Computed values

Sc4La4Ge4CN (Cmmm) | BEEF-vdW | DOS within ~0.4 eV of EF 0.549 states/eV per atom
full-Heusler SnRu2Zr, neutral tin vacancy (VSn), supercell of 32 atoms | DFT (LDA) | DOS within ~0.4 eV of EF 0.658 states/eV per atom
Ga3Pt4Y2Si (C222), gallium-site indium (InGa) (4-fold site), 1-in-9 replacement | DFT-HSE06 | DOS within ~0.4 eV of EF 0.312 states/eV per atom
Al2CuIr (Fm-3m) | DFT-PBEsol | DOS within ~0.4 eV of EF 0.376 states/eV per atom
ZnCoZr2 (P4/mmm), zirconium-site niobium (NbZr), 1-in-16 replacement | DFT-PBEsol | DOS within ~0.4 eV of EF 0.770 states/eV per atom | total magnetic moment per cell 0.000 Bohr magnetons | maximum site-projected spin moment 0.958 Bohr magnetons
InTiHf2C (P2/m), indium-site lead (PbIn), 1-in-6 replacement | MS1 | DOS within ~0.4 eV of EF 0.620 states/eV per atom
Ir2TaTi5 (P-4m2), neutral iridium on the titanium site (IrTi) (site 1 of 2), supercell of 32 atoms | DFT-HSE06 | DOS within ~0.4 eV of EF 0.746 states/eV per atom
Fe2B2O5 (iron pyroborate) (No. 2), Zn-for-B substitution (site 1 of 2), substitution level 1/8 | DFT-r2SCAN | DOS within ~0.4 eV of EF 0.208 states/eV per atom | degree of spin polarisation around EF -100 % | total magnetic moment per cell 33 Bohr magnetons | maximum site-projected spin moment 3.647 Bohr magnetons
ScHfN2 (P63/mmc), O substituting for N, 1 in 16 | TM | DOS within ~0.4 eV of EF 0.289 states/eV per atom
Ru3Nb2Ca (P4/mmm) | MS-B86bl | DOS within ~0.4 eV of EF 0.603 states/eV per atom
InSb-IV (Cmcm) | MS1 | DOS within ~0.4 eV of EF 0.371 states/eV per atom
CuAuZr (P-6m2), gold-site palladium (PdAu), 11.1% Pd substitution | HSE03 | DOS within ~0.4 eV of EF 0.581 states/eV per atom